DFT (LDA) gives Cs2MgBr4 (I4/mmm) an effective mass of electrons of 0.34 m_0.
DFT-r2SCAN gives trigonal Br6 In1 Mn1 V1 (P312) a transverse wave speed c_T in a polycrystalline solid of 1.602 km/s and a Debye temperature from elastic constants of 172.9 K.
DFT-r2SCAN gives monoclinic Pb2 S2 Se1 Zn1 (C2/c) (remark: without LO-TO splitting) a highest-frequency Γ mode without LO–TO splitting of 315 1/cm.
When Ag1 Al1 Se2 (chalcopyrite, I-42d) is measured, the band gap is 2.55 eV. mTASK gives tetragonal Ag1 Al1 Se2 (P-4m2) a calculated direct gap E_g,dir of 2.628 eV.
DFT-r2SCAN predicts that TiZn5 (P2/m) has a mean atomic volume of 14.4 Å3/atom.
DFT-HSE06 predicts that monoclinic Ba2 In3 Sn1 (Cm) has an average DOS within approximately ±0.2 eV of the Fermi level of 0.363 states/eV per atom.
DFT-PBEsol predicts that monoclinic F5 K2 Na1 Rb2 (C2/m) has an isotropic shear modulus μ (Hill approximation) of 16.40 GPa, a Hill Young's modulus E_H of 41.70 GPa, a Poisson's ratio (Voigt–Reuss–Hill average) of 0.272, a v_L (polycrystal) of 4.011 km/s and a transverse wave speed c_T in a polycrystalline solid of 2.246 km/s.
DFT-r2SCAN gives InGa2AlSbAs3 (Amm2) a crystallographic density D_x of 5.063 g/cm³, a nearest-neighbor distance averaged over all atoms of 2.529 Å, a cell length a of 4.160 Å, a length of lattice vector b of 8.366 Å, a cell parameter along the c axis of 11.83 Å and an average distance from Sb to its 4 nearest neighbors of 2.647 Å.
PET-OMat-S (machine-learned potential) predicts that cubic C1 Ga1 La3 (Pm-3m) has a minimum optical phonon frequency ω_min at the Γ point (imaginary modes negative) of -135.4 1/cm.
DFT-HSE06 gives SrAuPdSi2 (I-4m2) a compression modulus of 100 GPa.
r2SCAN+D3(BJ) gives rhombohedral P2 Te1 Zn1 (R3m) a mean atomic volume of 21.5 Å3/atom.
DFT-HSE06 gives triclinic Cl1 Cs1 H1 O1 Rb1 (P1) a calculated direct gap E_g,dir of 4.905 eV.
In experiments on ZnS (sphalerite, F-43m), the band gap is 3.6 eV. DFT-HSE06 predicts that 18R-ZnS has a calculated direct gap E_g,dir of 3.496 eV.
DFT-r2SCAN predicts that Rh2FeSb (I4/mmm) (remark: without LO-TO splitting) has a highest-frequency Γ mode without LO–TO splitting of 215 1/cm.
SCAN+rVV10 gives orthorhombic Nb4 Se1 Te1 (Imma) a mean atomic volume of 20.6 Å3/atom.
DFT-r2SCAN predicts that monoclinic Ag2 Se3 Si1 (C2/c) has a calculated direct gap E_g,dir of 0.550 eV.